Computed values

cyclo[C(CH2CH3)(O)CCCHCHCH]_ad → CH3CH2C(O)CCCHCHCH_ad on the (321) surface of Mo by r2SCAN+rVV10//rev-vdW-DF2 (remark: not checked against measurements) → energy of reaction with all species adsorbed separately -0.31 eV
reactant-complex minimum on the gas-phase potential energy surface for Si(CH3)3(OCH3) + Si(OOH)(OSiH3)3 → Si(CH3)3(OOSi(OSiH3)3) + CH3OH, singlet; second reactant: a molecular model of a hydroperoxide; surface modeled: silica by ωB97X-D3(BJ) → entropy minus the summed entropies of the isolated reactants, all at 1 bar and 298 K -203.9 J/(mol K), sum of Hirshfeld charges on the atoms of the first reactant 0.14 e
Al at the Σ17 (410)[001] symmetric tilt grain boundary in fcc Cu, solute in place of Cu, solute density per area 3.79 nm⁻² by DFT (r2SCAN) → d_min(Al-Cu) 2.60 angstrom, net atomic charge of the Al solute from Bader analysis 1.34 e, change in grain boundary normal expansion with respect to the clean boundary 0.04 angstrom
substrate-free HfO2 film with a thickness of 8 cation layers, cut parallel to the (110) plane of the polar Pca21 crystal, polar axis along c, 3 HCl adsorbed on each surface per 36 Å² cell by r2SCAN+rVV10 (remark: not checked against measurements; some molecules are loosely bound and turn easily; sensitive to the arrangement of H) → absolute difference in E_vac between the top and bottom surfaces 0.18 eV, Δ(E_vac − E_VBM) relative to the bare film (bulk VBM, mean of the two faces) 2.37 eV